Interstitial sodium at a coherent (111) twin boundary in cubic boron phosphide (BP) [F-43m, no. 216] (rotational twin, net charge +1, vs. its bulk ground-state site on whichever side of the polar twin plane is lower in energy) was studied in r2SCAN (VASP) (remark: not checked against measurements; uncertain by about 0.005 eV from the potential step across the fault), where its site energy E_site for a position adjacent to 4 B and offset 4.9 Å from the middle of the fault toward the cation-polar face equals 0.047 eV and its E_site (7.5 Å from the fault midplane toward the anion face, neighbors: 4 P + 6 B) equals 0.917 eV.
Within HSE06 ΔSCF on r2SCAN+rVV10 geometries, an N atom (in C5H13InNO; bonded to 3 C) of the adsorbed product of the step O-InMe(dmp)* + H2O → O-In(OH)(dmp)* + CH4 (earlier: InMe2(dmp) binds at O-H and loses Me as CH4; dmp = 3-dimethylaminopropyl) on hydroxylated wz-ZnO(0001) (5.6 μ-OH nm⁻²) (adsorbate coverage of 0.92 per nm²) (remark: not checked against measurements; the slab has an unscreened polarization field; the product may have lower forms) is found to have a core-level N 1s binding-energy shift (relative to N bonded to 3 C and In in gaseous InMe2(dmp)) of -2.34 eV.
The band of the O-H stretch of weakly hydrogen-bonded OH bonded to two Al (the higher in wavenumber of 2 such; one mode per cell) at the reacting site after the step O-SiMe3* + Al2Me6 → O-Al2Me5* + SiMe4 (earlier: SiMe3(NMe2) binds at O-H and loses NMe2 as HNMe2) on hydroxylated α-Al2O3(0001), with 15.3 bridging OH per nm² (1.4 nm² cell) was studied in rev-vdW-DF2 (remark: the product may have lower forms), where its mean bond distance of the stretching bonds equals 0.968 Å.
Within r²SCAN, Ag_Al at the (211) twin boundary in θ-CuAl2 (Al substitutional site, 1.5 Å off the boundary plane, 1 solute/0.74 nm²) (remark: not checked against measurements) is found to have a ΔE_seg from a substitutional site in bulk CuAl2 (negative = attractive) of -0.29 eV.
Within r2SCAN+rVV10, antipolar orthorhombic Pbca HfO2 with a gadolinium cation fraction of 6.25% and a compensating oxygen-vacancy concentration of 1.56% of O sites (epitaxially strained to the (111) plane of the polar phase at +2% biaxial strain, in its own lowest-energy orientation, single Hf30Gd2O63 SQS) is found to have a Gd effective coordination number of 7.0, a mean bond length of gadolinium atoms of 2.336 Å, a Hf effective coordination number of 6.6, a mean bond length of hafnium atoms of 2.140 Å, an O effective coordination number of 3.4 and a mean bond length of oxygen atoms of 2.145 Å.
Within CCSD(T)//ωB97X-D3(BJ), dissociative electron capture by isolated Si(tBu)Cl3 molecules forming SiCl3⁻ plus the tert-butyl radical (remark: not checked against measurements) is found to have a thermodynamic energy threshold E_thr at 0 K of 0.84 eV.
CH3CH(CH3)OH on Ru(0001) precovered with C6H10 (2,3-dimethylbutadiene) at 1.3 per nm² (1.59 nm² cell, dmbd: 2,3-dimethylbutadiene) was studied in r2SCAN+rVV10//rev-vdW-DF2 (remark: the same calculation in rev-vdW-DF2 missed its lab check on clean surfaces; the clean surface's cell may differ in width), where its change in adsorption energy relative to the clean surface (positive = weaker binding) equals 0.14 eV.
Within PBEsol on HSE06 geometries, the Nb_{Hf}–Mg_{Hf} pair in monoclinic hafnia [P2_1/c, no. 14] (charge -2, spin 1/2, about C1 symmetry, nucleus: Hf with 7 O at 2.05 to 2.25 Å, 3.39 Å from the atom with the most spin) (remark: hardly checked against measurements for such a metal; the isotropic part lacks core polarization) is found to have an isotropic hyperfine coupling constant of ¹⁷⁷Hf of 3.93 MHz and a ¹⁷⁷Hf dipolar HFC A_dip (A∥ = A_iso + 2A_dip) of 0.71 MHz.